Calculated properties

ordered BiI0.5Br0.5 (C2/m) | PBE+D3+SOC (remark: doubtful: it includes the strain energy of another functional's geometry) | ΔE_mix vs. C2/m BiI and C2/m BiBr 1.587 meV atom⁻¹